Calculations on In3BP4 (R3m) with PET-MAD-S 1.6 (machine-learned potential) yield a Hill-averaged shear modulus GH of 29.87 GPa, a Young's modulus E in the Hill approximation of 79.30 GPa, an elastic constant C11 of 106.3 GPa, an elastic constant C12 of 62.96 GPa, an elastic constant C13 of 45.93 GPa and an elastic constant C33 of 175.1 GPa.